Simulation summary

Calculations on Ba2CdSb2 in Cmc21 with r²SCAN yield a hole effective mass mh* harmonically averaged over directions of 0.280 mₑ. With r²SCAN, we obtain for Al substituting for Ni in Ta5Ni4P4 in P-1 (1 in 8) a DOS near EF (about ±0.4 eV) of 0.339 states/eV per atom. With r²SCAN, we obtain for a neutral vacancy on the barium sublattice (site 1 of 2) in WIn2Ba3O9 in P-3m1 (45-atom supercell, referenced to the pure elements) an E_f of 9.1 eV. With optB88-vdW, we obtain for a dihafnium selenide(0001) slab in P63/mmc (film thickness 12.2 Å) a DOS near EF (about ±0.2 eV) of 1.302 states/eV per atom. Calculations on a neutral vacancy on the iridium sublattice in AlIrTaLi in F-43m (32 atoms per supercell) with r2SCAN+rVV10 (remark: doubtful: the moment doesn't fit the electron count, so bands are partly filled on this k-mesh) yield a net magnetic moment of the simulation cell (spin only) of 0.882 μ_B and a highest spin magnetic moment among all atomic sites of 0.099 μ_B. With r²SCAN, we obtain for Sr2InGa3S8 in P222 an average electron effective mass of 0.59 mₑ. Calculations on silicon incorporated on the arsenic sublattice in In3AsS3 in P1 (1 out of 4) with HSE06 yield a computed widest gap in the density of states around EF of 0.892 eV and a computed E_LUMO − E_HOMO of 0.000 eV. Calculations on ZrSe2Br2 in P-1 with r²SCAN (remark: doubtful: it includes the strain energy of another functional's geometry) yield a ΔHf of -1.4 eV per atom. Calculations on AgRh2Ba4 in I-42d with AM05 yield a DOS near EF (about ±0.4 eV) of 0.474 states/eV per atom. Calculations on Re substituting for Mg in MgSiO3 post-perovskite in Cmcm (25% Re) with r²SCAN yield a net magnetic moment of the simulation cell (spin only) of 1 μ_B. Calculations on a (10-10)-oriented slab of Nb2YB6 (~14 Å slab cut parallel to {11-20} of the hexagonal parent structure, with Ta occupying the outermost Nb sites) with PBEsol yield a WF of 5.2 eV. Calculations on SnCoMg2 in P63/mmc with SevenNet-0 (machine-learned potential) yield a frequency of the lowest Γ-point optical mode (negative values denote imaginary frequencies) of 78.06 cm-1.